Compound	System	Theory	Remark	C-Si distance in the transition state (breaking bond) [Å]	Magnitude of the transition state's imaginary frequency (rigid slab) [cm-1]	Net Bader charge on the adsorbate in the transition state [e]	Zero-point correction to the forward barrier [eV]
reaction SiH3CH3* → CH3* + SiH3* on Ni-terminated δ-Ni2Si(100) (axes b < a < c) precovered with 2.9 CH2CHCH2 per nm²	1.05 nm² cell	rev-vdW-DF2	the barrier may be too high, as the path starts above the reactants' lowest state; the layer rearranges into a higher form than its reference, and a lower one may exist; an earlier saddle may be higher	3.02	299	-0.14	0.00